{"formula": "Sc4N", "sg": "C2/c, no. 15", "xc": "r2SCAN meta-GGA", "modulus of rigidity [GPa]": 38.3, "Young's modulus [GPa]": 98.4, "Poisson's ratio (μ)": 0.29, "ρ_calc [g/cm3]": 3.25, "bulk modulus (K) [GPa]": 76.7, "Ranganathan–Ostoja-Starzewski anisotropy index": 2.5}